DFT results

Formula	Symmetry	Theory	Remark	Result
TiCoPtZn	F-43m	HSEsol	not the ground state	magnetization M 0.25 μ_B/atom
Y3Ba7S2	No. 65	GGA-PBEsol	-	calculated band-gap energy 0.00 eV